## MgSc2HfN4 (space group P2/m), +3% uniaxial strain along [100], other dimensions held
r2SCAN meta-GGA results
remark: doubtful: the gap is so narrow that the bands may be crossed or inverted
calculated band gap: 0.12 eV